* RhGa0.733Mg0.267 (space group Pm-3m), randomly substituted solid solution: r²SCAN formation enthalpy -0.77 eV per atom
* silver magnesium indium selenide AgMg2InSe4 (space group I-42m), (110) facet, top layer Mg2Se2, then AgInSe2 and, on the other side, top layer AgInSe2, then Mg2Se2: r2SCAN+rVV10 averaged surface energy E_surf 0.56 J m-2, filled surface-state position with respect to the VB maximum 0.20 eV, mean tensile surface stress averaged over in-plane directions 0.3 N/m
* lanthanum indium tungsten oxide LaInWO6 (space group P-31c), (10-10) facet, top layer In (out of InW), then 2 O, 2 O, W (out of InW) and 2 O: r²SCAN out-of-plane displacement of outer indium atoms (positive away from the slab centre) -0.24 Å
* Zn4O(AsO4)2 (space group P2_1/c), fluorine replacing oxygen, Wyck. 4e, frac. coords [0.49, 0.17, 0.01]: HSE (remark: further charges may be stable) (+1/0) thermodynamic transition level above the valence band edge 3.77 eV, (+1/0) thermodynamic transition level below the conduction band edge 0.04 eV
* intermetallic Ca2PdAl3 (space group P6_3/mmc), (10-11) facet, top layer half a plane of Pd, then Al: r²SCAN out-of-plane displacement of outer palladium atoms (positive away from the slab centre) -0.50 Å
* β′-molybdic oxide (space group P2_1/c), (001) facet, top layer half a plane of O, then Mo2O3, O, O, Mo2O3 and 4 O: r²SCAN γ_surf 0.29 J m-2
* bixbyite indium sesquioxide (space group Ia-3), complex formed by carbon replacing oxygen and zirconium replacing indium: HSE association energy for (C_O-Zr_In) (q = 0) formed from C_O (q = +2) + Zr_In (q = +1) + 3 e⁻ (> 0 is attractive) -0.25 eV
* NaPr2OsO6 (space group P21/c), (010) surface, ending in O over O and Pr, from the bulk band edges: r²SCAN (remark: 4f levels left out) ionisation energy 4.99 eV
* lithium neodymium germanide Li4Nd3Ge4 (space group Immm), (011) facet, top layer LiNd, then Ge: r²SCAN out-of-plane displacement of outer lithium atoms (positive away from the slab centre) 0.11 Å, out-of-plane displacement of outer neodymium atoms (positive away from the slab centre) -0.14 Å
* K2SnCl4·H2O (space group Pnma), (100) facet, top layer 2 Cl, then H, Sn, HO and 2 K, from the bulk band edges: r²SCAN CBM depth below vacuum 2.15 eV
* cadmium zinc selenide CdZn3Se4 (space group Amm2), (010) facet, top layer CdZnSe2, then Se, from the bulk band edges: r2SCAN+rVV10 ionisation energy 5.82 eV
* clinopyroxene ZnSiO3 (space group C2/c), (110) surface, ending in O (out of SiO2) over SiO (out of SiO2) and O, from the bulk band edges: HSE CBM depth below vacuum 4.38 eV
* Mo0.25Sn0.75Ni3 (space group Pmmn), randomly substituted solid solution: r²SCAN cell volume per atom 12.3 A^3/atom
* Y2Ru2O7 (space group Fd-3m), (110) surface, ending in half a plane of O over half a plane of YRu, half a plane of O and YRuO3, from the bulk band edges: HSE CBM depth below vacuum 3.73 eV
* Ca2GaMoO6 (space group P21/c), (001) surface, ending in Ca2O2 over 2 O, from the bulk band edges: r2SCAN+U CBM depth below vacuum 1.91 eV
* lead hydroxide iodide (Pb(OH)I) (space group Pnma), sulfur replacing oxygen: r2SCAN with HSE06 band edges (+2/+1) thermodynamic transition level above the valence band edge 0.58 eV, (+2/+1) thermodynamic transition level below the conduction band edge 3.11 eV, (+1/0) thermodynamic transition level above the valence band edge 0.60 eV, (+1/0) thermodynamic transition level below the conduction band edge 3.09 eV, (0/-2) thermodynamic transition level above the valence band edge 3.13 eV, (0/-2) thermodynamic transition level below the conduction band edge 0.55 eV
* intermetallic ScAgZn10 (space group Pmmm), neutral scandium vacancy defect, Sc-rich limit: r²SCAN (remark: Another defect let the crystal relax to a form that is 35 meV per atom lower, so the crystal is unstable at 0 K, and these numbers are for the undistorted form) defect formation enthalpy ΔH_f 2.55 eV
* mercury cadmium sulfide Hg3CdS4 (space group Pmn2_1), cadmium-on-mercury antisite, 2a site at x = 0, y = 0.17, z = 0, growth conditions giving the lowest defect formation energy: r2SCAN+rVV10 with HSE06 band edges E_form (E_F at midgap) -0.09 eV
* lanthanum iridium oxide La2IrO5 (space group I4/m), (101) facet, top layer O, then O and La: r²SCAN lowest empty surface level below the bottom of the conduction band 0.14 eV, mean of the two principal surface stresses (tension positive) 0.6 N/m
* Ba2YInSe5 (space group Cmc21), (100) surface, ending in Ba2YInSe5 over Ba2YInSe5, from the bulk band edges: HSE CBM depth below vacuum 3.32 eV
* wurtzite GaN (space group P63mc), S on N's site next to Sn on Ga's site: HSE (remark: at or just beyond a band edge in HSE06) (+1/0) thermodynamic transition level above the valence band edge 3.24 eV, (+1/0) thermodynamic transition level below the conduction band edge -0.04 eV
* potassium zinc orthophosphate (KZnPO4) (space group Pna2_1), (100) facet, top layer half a plane of K, then O, Zn, PO, 2 O, 2 O, PO, Zn, O, 2 K and O, from the bulk band edges: HSE CBM depth below vacuum 0.75 eV
* baghdadite (Ca3ZrSi2O9), lithium replacing calcium, Wyck. 4e, frac. coords [0.36, 0.08, 0.39]: r2SCAN with HSE06 band edges (remark: further charges may be stable) full width at half maximum of the emission band at 300 K for electron capture at charge 0 0.76 eV
* alpha-B (space group R-3m), C on B's site, site 18h at 0.12 0.88 0.39: r2SCAN with HSE06 band edges (remark: further charges may be stable) unpaired electron count at charge +1 0.00, unpaired electron count at charge 0 1